Calculated properties

Calculations on BaMg2PtAl [P4/mmm] with r2SCAN yield a DOS at the Fermi level of 0.22 per eV per atom.
With r2SCAN+rVV10, we obtain for C11H4F3NS [P-1] an occupation n_2p per C atom of 2.6, a carbon 2p band centre (filled states only, valence band top at zero) of -5.25 eV, an occupation n_1s per H atom of 0.7, a hydrogen 1s band centre (filled states only, valence band top at zero) of -5.68 eV, an occupation n_2p per N atom of 3.6 and a nitrogen 2p band centre (filled states only, valence band top at zero) of -4.32 eV.
With r2SCAN, we obtain for LaY2Pd [Pnma] (remark: metallic, and in good metals electrons carry most of the heat) a Pugh ratio (K/G) of 2.36, a vl of 3.56 km/s, a transverse sound velocity of 1.85 km/s, a mean sound velocity vm of 2.08 km/s, a Debye characteristic temperature of 199 K and a κ_min of 0.42 W/(m K).
With r2SCAN, we obtain for Y7Ni2Te2 [Imm2] a nearest-neighbour bond length d(Y–Ni) of 2.80 Å and a nearest-neighbour bond length d(Y–Te) of 3.15 Å.
With r2SCAN, we obtain for Mo2Pt [C2/m] a spectral width of the hyperbolic regime of 0.00 eV and a mean imaginary dielectric constant ε₂ due to interband transitions at wavelengths of 800 to 2500 nm of 65.
With r2SCAN, we obtain for Sc4Ga2O [P2_1/m] a cell volume per atom of 19.3 Å³ per atom.
Calculations on Sr3La3ScSe8 [R-3m] with r2SCAN+rVV10 yield an unscreened plasma energy of the conduction electrons of 2.67 eV, a minimum unscreened plasma energy over polarizations of 2.58 eV, a lowest-energy plasmon of 1.20 eV, a photon-energy span of the clear window above the plasmon of 0.48 eV, a fraction of incident sunlight absorbed by an opaque specimen of 75 % and a luminous transmittance of a 10 nm thick film of 89 %.
Calculations on Mg2Rh3Al9 [C2/c] with r2SCAN yield a cell volume per atom of 16.0 Å³ per atom.
Calculations on BaPdPt2In4 [R-3m] with r2SCAN yield a spectral width of the hyperbolic regime of 0.00 eV and a mean imaginary dielectric constant ε₂ due to interband transitions at wavelengths of 800 to 2500 nm of 36.
With r2SCAN+rVV10, we obtain for NaHgAlCl6 [C2] a [101]-direction electron mass of 0.34 m₀, an electron effective mass at 7° from [10−1] of 1.3 m₀ and an electron effective mass me* along the b direction of 1.4 m₀.
Calculations on C5H4CoNO3P [P2_1/c] with r2SCAN+rVV10 shifted to the HSE06 gap yield a refractive index extrapolated to infinite wavelength of 1.74, an electronic dielectric constant of 3.03, a n at 589 nm of 1.77, a birefringence Δn at long wavelengths of 0.228, a birefringence at 589 nm of 0.249 and a Vd of 32.
With r2SCAN+U, we obtain for CaFeF5 [P2_1/c] a valence-band separation Ev1 − Ev2 within the VBM spin channel of 0.00 eV.